DFT (r2SCAN) run on monoclinic KMoO3F (space group P21/m, no. 11) finished: electrons per atom (filled shells, F 2p) = 5.7, band centre from the valence band top (filled shells, F 2p) = -1.73 eV
DFT (r2SCAN) run on orthorhombic ScFe2Ge2 (space group Pbcm, no. 57) finished: hole mass (along a) = 0.42 m_e, hole mass (along c) = 1.0 m_e, hole mass (along b) = 3.2 m_e
DFT (r2SCAN) run on orthorhombic PrCoGe2 (space group Cmcm, no. 63) finished: shear modulus = 52.8 GPa, Young's modulus = 134 GPa, Poisson ratio = 0.27, density = 7.62 g/cm³, hydrostatic bulk modulus = 95.5 GPa, universal anisotropy index = 0.18
DFT (r2SCAN) run on tetragonal ScTiCoRu (space group P4mm, no. 99) finished: states at the Fermi level per eV per atom of its element (Sc 3d) = 0.24, states at the Fermi level per eV per atom of its element (Ti 3d) = 0.28, states at the Fermi level per eV per atom of its element (Co 3d) = 0.16, states at the Fermi level per eV per atom of its element (Ru 4d) = 0.15
DFT (r2SCAN) run on trigonal HfNiAuAl (space group P-3m1, no. 164) finished: permittivity at 633 nm (ε1) = 7.5, permittivity at 633 nm (ε2) = 15
DFT (r2SCAN) run on tetragonal Yb5Ag3 (space group I4/mcm, no. 140) finished: colour CIELAB (L*) = 85, colour CIELAB (a*) = 0.00, colour CIELAB (b*) = 2, colour CIELAB (C*) = 2
DFT (r2SCAN) run on hexagonal Zr6BAs2 (space group P-62m, no. 189) finished: quadrupole coupling size (As) = 4.40 MHz, highest NQR line (As) = 2.20 MHz
r²SCAN+rVV10 run on C9H3Cl3O3 (space group P212121) finished: energy of formation = -0.34 eV/atom
DFT (r2SCAN) run on Y7CuS5 (space group Cmcm) finished: mean Bader basin volume (Y) = 17.4 Å³, mean Bader basin volume (Cu) = 36.0 Å³, mean Bader basin volume (S) = 26.9 Å³
DFT (r2SCAN) run on tetragonal Ca2Zn3Ga4Al (space group P-4m2, no. 115) finished: elastic constant (C11) = 123 GPa, elastic constant (C12) = 22.9 GPa, elastic constant (C13) = 47.6 GPa, elastic constant (C33) = 129 GPa, elastic constant (C44) = 46.4 GPa, elastic constant (C66) = 39.5 GPa
r²SCAN shifted to the HSE06 gap run on monoclinic Ag3ZnF8 (space group Cm, no. 8) finished: refractive index at 589 nm (along a) = 1.77, refractive index at 589 nm (perpendicular to the ab plane) = 2.99, refractive index at 589 nm (along b) = 3.43
DFT (r2SCAN) run on hexagonal NbMnB (space group P-62m, no. 189) finished: nearest neighbours (Mn–B) = 2.15 Å, nearest neighbours (Nb–B) = 2.40 Å